DFT results

## Ga3AuNa [No. 107]
r2SCAN results
PDOS(EF) of gold 5d orbitals per eV per atom of Au: 0.11
PDOS(EF) of gallium 4s orbitals per eV per atom of Ga: 0.074
PDOS(EF) of gallium 4p orbitals per eV per atom of Ga: 0.44

## Ru2Zn3 [P4132]
r2SCAN results
PDOS(EF) of ruthenium 4d orbitals per eV per atom of Ru: 0.65
PDOS(EF) of zinc 3d orbitals per eV per atom of Zn: 0.009